DFT results

* Bi$_2$O$_2$Se (No. 139), shear strain of +1.5% between the [001] and [110] directions: PET-MAD-S 1.6 (machine-learned potential) energy relative to the unstrained cell 0.181 meV/atom, shear stress 0.202 GPa
* ZrS$_3$ (No. 11), uniaxial [010] strain of +3%: LDA energy relative to the unstrained cell 7.338 meV/atom, uniaxial stress, positive in tension 4.121 GPa
* MoFe$_3$Si$_2$ (No. 123), uniaxial [001] strain of +1.6%: MACE-MPA-0 (machine-learned potential) energy relative to the unstrained cell 2.156 meV/atom, uniaxial stress, positive in tension 3.825 GPa
* AlBNP (Pmm2), -2% biaxial strain in the (010) plane: r2SCAN+D4 (remark: doubtful) energy relative to the unstrained cell 7.198 meV/atom
* Si$_5$C$_3$ (No. 121), +3% [001] uniaxial strain, lateral dimensions fixed: MS-PBEl energy relative to the unstrained cell 10.01 meV/atom, uniaxial stress, positive in tension 8.539 GPa
* ordered Ge$_{0.5}$Si$_{0.5}$O$_2$ (No. 65), -2% isotropic strain within the (001) plane: MACE-MPA-0+D3(BJ) (machine-learned potential) energy relative to the unstrained cell 10.39 meV/atom, mean in-plane stress, positive in tension -9.944 GPa
* ZrGeO$_4$ (No. 88), +0.75% isotropic strain within the (001) plane: rigid-ion Morse (force field) energy relative to the unstrained cell 2.199 meV/atom, mean in-plane stress, positive in tension 4.389 GPa
* La$_4$Ti$_3$O$_{12}$ (No. 148), -1.2% isotropic strain within the (11$\bar{2}$0) plane: GGA-PBEsol energy relative to the unstrained cell 3.298 meV/atom, mean in-plane stress, positive in tension -3.724 GPa
* HfO2 (P42/nmc), +1.2% biaxial strain in the (100) plane: GGA-PBEsol energy relative to the unstrained cell 2.810 meV/atom, mean in-plane stress, positive in tension 3.336 GPa
* omega-phase Ti, uniaxial [0001] strain of -1.5%: PET-MAD-S 1.6 (machine-learned potential) energy relative to the unstrained cell 2.384 meV/atom, uniaxial stress, positive in tension -2.994 GPa
* Rb$_2$AuCuSe$_2$ (No. 12), uniaxial [100] strain of +2%: GGA-PBEsol energy relative to the unstrained cell 1.091 meV/atom, uniaxial stress, positive in tension 0.513 GPa
* ordered Si$_{0.5}$Ge$_{0.5}$ (No. 95), +2.4% [001] uniaxial strain, lateral dimensions fixed: GGA-PBEsol energy relative to the unstrained cell 5.177 meV/atom, uniaxial stress, positive in tension 3.227 GPa